DFT results

Task: estimate the HSE06 hybrid DFT result for the point defect Ptᵢ in alpha-quartz SiO₂ [P3₂21] (charge -1, spin 1/2, about C1 symmetry, nucleus: O with 2 Si at 1.61 to 1.64 Å, 3.12 Å from the atom with the most spin) (remark: this charge is never the stable one).
Answer: PAW-sphere p spin population of the atom 0.012 electrons

Task: estimate the r2SCAN meta-GGA result for the 96 O atoms in low-density a-InGaZnO₄ (ρ = 5.24 g/cm³) (defect-free, quenched sample 5) (remark: not checked against measurements; a learned potential made the glass).
Answer: average initial-state chemical shift in O 1s binding energy for the 7 atoms coordinated to 2 Ga and 1 Zn, with respect to the mean over all oxygen atoms 0.02 eV, average initial-state chemical shift in O 1s binding energy for the 5 atoms coordinated to 1 Ga and 2 Zn, with respect to the mean over all oxygen atoms -0.34 eV, average initial-state chemical shift in O 1s binding energy for the 6 atoms coordinated to 2 In and 1 Ga, with respect to the mean over all oxygen atoms 0.16 eV, average O 1s binding energy of the 8 atoms bound to 2 In, 1 Ga and 1 Zn relative to that of all O atoms (initial-state approximation) 0.28 eV, average initial-state chemical shift in O 1s binding energy for the 3 atoms coordinated to 2 In and 1 Zn, with respect to the mean over all oxygen atoms -0.75 eV and average initial-state chemical shift in O 1s binding energy for the 8 atoms coordinated to 2 In and 2 Zn, with respect to the mean over all oxygen atoms 0.01 eV

Q: What does rev-vdW-DF2 give for the band of the bend of SiH bonded to three Si (8 modes per cell) at the reacting site after the step Si-H* + Hf(NEtMe)4 → Si-Hf(NEtMe)3* + HNEtMe on (111) face of silicon with one hydrogen atom chemisorbed on each outermost atom (1.2 nm² cell) (remark: the product may have lower forms)?
A: The intensity-weighted average harmonic wavenumber is 602 1/cm.

Q: What does transition-state theory on ωB97M-V//r2SCAN+rVV10 give for the reaction O-[C3H9Si]* + Ru(EtCp)2 → O-Ru(EtCp)* + [C3H9Si]EtCp (Ru(EtCp)2 = bis(ethylcyclopentadienyl)ruthenium) at a full inhibitor layer of (dimethylamino)trimethylsilane (bound by SiMe3(NMe2) + H* → SiC3H9* + C2H7N; 2.5 per nm²) on OH-terminated amorphous HfO₂ (6.7 OH nm⁻²) (1.19 nm² cell, gas at 10 Pa) (remark: not checked against measurements; from a constrained structure, not a true saddle; one patch of a glass that a learned potential made; with estimated vibrations)?
A: The lg(k/s⁻¹) for the reaction starting from the adsorbed state, 250 °C is -37.4.

Task: estimate the rev-vdW-DF2 result for Hf(NEt2)4 adsorbed on Mo(110), with half a layer of O in threefold hollows (2×1) (coverage 0.55 per nm², reacted: split into HfC12H30N3 (on O) and C4H10N (on Mo), 1 Hf-N bond opened) (remark: not checked against measurements; other products may be lower).
Answer: energy of reactive adsorption from the gas phase, negative for exothermic adsorption -1.85 eV

Q: What does harmonic transition-state theory on RPBE//rev-vdW-DF2 give for TiH(NH₂)* → Ti(NH₂)* + H* on N/Ti-terminated TiN(100)?
A: The log10 of the forward rate coefficient in s⁻¹ at 200 °C is -4.7, the log10 of the forward rate coefficient in s⁻¹ at 300 °C is -1.6, the log10 of the forward rate coefficient in s⁻¹ at 400 °C is 0.7 and the 300 °C reverse rate constant per site at unit coverages, log10(k/s⁻¹) is 9.5.